Simulation summary

Compound & Space group & System & Functional & Remark & Result \\
\hline
monoclinic ZrO2 & P21/c & Ge on Zr's site next to Sr on Zr's site, charge -1, spin 1/2, about C1 symmetry & r2SCAN on HSE06 geometries & this charge is never the stable one & integrated spin density summed over all Ge sites -0.01 electrons; integrated spin density summed over all O sites 1.02 electrons; integrated spin density summed over all Sr sites 0.01 electrons; integrated spin density summed over all Zr sites -0.02 electrons \\
rutile germanium dioxide & P4₂/mnm & Os_Ge center, 0 charge state, total spin 1, close to D2h & DD-PBE0 on HSE06 geometries & - & integrated spin density summed over all Ge sites 0.01 electrons; integrated spin density summed over all O sites 0.54 electrons; integrated spin density summed over all Os sites 1.45 electrons \\